1. interstitial C atom at the asymmetric Σ75 interface joining (3 -4 0) and (2 -11 10) faces of fcc Ir grains, 52.2° misorientation, MLIP stability rank 19/160 (rank 1 most stable), solute coverage 0.9 atoms/nm²: PBEsol with spin–orbit coupling + Landauer transport (remark: the same calculation in r2SCAN missed its lab check on pure metals' clean boundaries) segregation-induced change in GB specific resistance 0.026 fΩ m², resistance-area product 0.637 fΩ m², average reflection probability R for electrons incident from the (3 -4 0) grain 55.5 %, average reflection probability R for electrons incident from the (2 -11 10) grain 54.9 %, Landauer G/A 0.8664 ×10¹⁵ S/m²